DFT results

PBEsol ΔSCF on r2SCAN+rVV10 geometries predicts that a surface Ru atom (bonded to O and 9 Ru, and to S of the adsorbate; 1.1 Å below the adsorbate-free surface's top heavy atom; one of 3 alike) beside reacted COS (split into CO (on Ru) and S (on Ru)) on Ru(0001)-(2×2) with 0.25 ML of O in hcp sites (coverage 0.99 per nm²) (remark: its lab check passed, but had no case like this; other products may be lower) has a Ru 3d5/2 BE (vs. EF, one-point calibration to experiment) of 280.19 eV and a XPS chemical shift of Ru 3d5/2 from the substrate component of 0.20 eV.